Computed values

We ran PET-OMat-S+D3(BJ) (machine-learned potential) on ordered BaSe0.8Te0.2 [I4/m, #87] and found that its shear modulus (Hill average) is 20.51 GPa, its Young's modulus (Hill average) is 51.81 GPa, its elastic constant C11 is 78.15 GPa, its elastic constant C12 is 20.26 GPa, its elastic constant C13 is 11.12 GPa and its elastic constant C33 is 86.52 GPa.